| formula | space group | theory | remark | formation energy [eV/atom] |
|---|---|---|---|---|
| S1 Se3 Sn3 Te2 | P1, No. 1 | r2SCAN+D3(BJ) | doubtful: it relaxed to a cell whose proportions differ from the given one's by over 8% | -0.35 |
| MgTa2Zr | P4mm | DFT-HSE06 | doubtful: it includes the strain energy of another functional's geometry | 0.20 |
| ordered Cd0.25Mg0.75Te | Pmm2, No. 25 | DFT-PBEsol | - | -0.71 |
| Ge2 Si2 Ta1 V1 | Amm2, No. 38 | mBEEF | - | -0.20 |
| Ga2 Ni1 S4 | C2/m, No. 12 | DFT (LDA) | doubtful: it includes the strain energy of another functional's geometry | -0.64 |
| Al2 Co1 Ir1 | Fm-3m, No. 225 | MACE-MPA-0 (machine-learned potential) | - | -0.78 |
| Cd2 Mg1 Te4 Zn1 | Amm2, No. 38 | DFT-r2SCAN | - | -0.68 |
| Au2 In1 Mg1 Zn1 | P3m1, No. 156 | AM05 | doubtful: it includes the strain energy of another functional's geometry | -0.32 |
| Ga1 Mg2 Sn1 | I4/mmm, No. 139 | DFT-PBEsol | - | -0.15 |
| Ge1 Sb1 Sc1 Te4 | R3m, No. 160 | MS2 | doubtful: it includes the strain energy of another functional's geometry | -0.49 |
| KIrSe2 | P-3m1 | MACE-MPA-0 (machine-learned potential) | - | -0.63 |
| CuRh2Pt | I-4m2 | DFT-PBEsol | - | -0.03 |
| N1 Sn2 Y4 | I4/mmm, No. 139 | r2SCAN+SOC | - | -1.17 |
| BaSrTa4O12 | P2/m | DFT-HSE06 | - | -3.11 |
| Cd1 Pb1 Sn2 Te4 | P2/m, No. 10 | DFT-PBEsol | - | -0.29 |
| CaNiS2 | Cmcm | DFT-HSE06 | - | -1.33 |